rearranged, initially bare β-Si3N4(0001) with 2.7 N/nm² each replaced by 3 F, 1.50 nm² cell by r2SCAN+rVV10 (remark: a rebuilt layer, which a real surface needn't reach; from a provisional projection; this coverage is unstable against its neighbours, or a lower structure was missed) → average ICOHP of the F-Si bonds for added F coordinated to 1 Si -9.06 eV, mean BO(F–Si) by ICOBI, added F bonded to 1 Si 0.68
structurally rearranged amorphous SiO2 carrying free OH groups after adsorbing 4.1 HF molecules per square nanometer, 1.45 nm² cell by r2SCAN+rVV10 (remark: a rebuilt layer, which a real surface needn't reach; from a provisional projection; one patch of a glass that a learned potential made) → average ICOHP of the F-Si bonds for added F coordinated to 1 Si -8.94 eV, mean BO(F–Si) by ICOBI, added F bonded to 1 Si 0.66
Si(100)-(2×1), with one H on each dimer atom, after adsorbing 3.4 HF per nm², 1.18 nm² cell by r2SCAN+rVV10 (remark: a rebuilt layer, which a real surface needn't reach; from a provisional projection) → average ICOHP of the F-Si bonds for added F coordinated to 1 Si -8.52 eV, mean BO(F–Si) by ICOBI, added F bonded to 1 Si 0.67